First-principles data

hydroxylated m-HfO2(-111) slab with 2.3 singly coordinated and 2.3 bridge-bonded OH groups per nm² of surface, N atom (in C4H13N2OSn; bonded to 2 C and Sn) of the adsorbed product of the step O-Sn(NMe2)3* + H2O → O-Sn(NMe2)2(OH)* + HNMe2 (earlier: Sn(NMe2)4 binds at O-H and loses NMe2 as HNMe2), surface concentration Γ = 0.76 nm⁻² / PBEsol ΔSCF on r2SCAN+rVV10 geometries (remark: not checked against measurements; the product may have lower forms) / nitrogen 1s binding energy minus that of nitrogen bonded to 2 carbon atoms and one tin atom in gaseous Sn(NMe2)4 -0.16 eV
gaseous InMe2(NH2), name: amidodimethylindium / binary-encounter-Bethe (BEB) theory on Hartree-Fock orbitals with an ωB97M-V threshold (remark: not checked against measurements) / Maxwellian EII rate coefficient at kT_e = 2 eV 4.3e-16 m³/s / Maxwellian EII rate coefficient at kT_e = 3 eV 3.1e-15 m³/s / Maxwellian EII rate coefficient at kT_e = 5 eV 1.8e-14 m³/s
tetragonal P4mm BaTiO3 (001) grown on a SrO-terminated SrRuO3(001) bottom electrode and capped with an Ag(001) top electrode, in short circuit, 17 cation layers ending in TiO2, cubic perovskite SrRuO3 and fcc Ag coherently strained to the film, ideal abrupt interfaces, single-domain, P ↓ spontaneously reversed from P ↑ / r2SCAN+rVV10 (remark: the same calculation in HSE06 missed its lab check; sensitive to spin; carriers spilled into the film in r2SCAN+rVV10, so barriers and fields reflect a pinned band edge, not the interface) / electron Schottky barrier height with polarization pointing away from the interface -0.03 eV / Schottky barrier for electrons ΦBn (P toward the contact) 0.14 eV / p-type Schottky barrier with polarisation pointing away from the interface 2.25 eV / p-type SBH (polarization into the interface) 2.09 eV
F_O in amorphous Ga-Zn oxide (Ga:Zn = 2:1), O site, d(Ga–O) = 1.89, 1.93, 1.96 Å in the defect-free cell, EF = E_CBM, chemical potentials from ½F2 and ½O2 / HSE06 (relaxed in HSE06) (remark: a learned potential made the glass; not checked against measurements; one site in one model; includes a lasting rearrangement of the glass) / ΔEf (charge +1) -0.55 eV
amorphous InGaZnO4 with one added Mn atom, charge q = +3, average of all cells / r2SCAN meta-GGA (remark: not checked against measurements; a learned potential made the glass; a lower path may be missing) / overall barrier to travel 10 Å from the most stable position 3.09 eV
the reaction Ru(dmbd)(CO)3* + O* → Ru(CH3C(CH)C(CH2)CH3)(CO)3* + OH* on Ru(10-15) precovered with 5.9 O per nm², 1.69 nm² cell, dmbd: 2,3-dimethylbutadiene / RPBE//rev-vdW-DF2 (remark: the layer rearranges into a higher form than its reference, and a lower one may exist; the search may have missed a lower arrangement of the layer; only an estimate, as no saddle converged) / E_act vs. separately adsorbed reactants 2.20 eV
amorphous InGaO_x (In/Ga = 3/1), O atom (bonded to 3 In; 3.77 Å from the defect) at an O vacancy (charge 0; the missing O was bonded to 3 In and 1 Ga; nearest metals In at 1.7 Å, In at 2.0 Å, Ga at 2.4 Å, In at 2.7 Å and In at 3.6 Å) / LAK on r2SCAN geometries (remark: such values missed their lab check; a learned potential made the glass) / nuclear quadrupole coupling constant C_Q of ¹⁷O 4.39 MHz
Ir(CH2CHCH2)3* → Ir(CH2CHCH2)2(CH2CCH2)* + H* on Ir(111) already carrying 5.6 × 10¹⁴ NH/cm², 1.61 nm² surface supercell / harmonic transition-state theory on r2SCAN+rVV10//rev-vdW-DF2 (remark: the same calculation in rev-vdW-DF2 missed its lab check on clean surfaces' barriers; the layer has a lower arrangement that the search missed; the search may have missed a lower arrangement of the layer; any barrier to entering the layer is left out; may be too fast, as any rise to the separated fragments isn't counted) / log10(reaction probability per collision from the gas) at 300 °C, site blocking by the layer ignored -3.0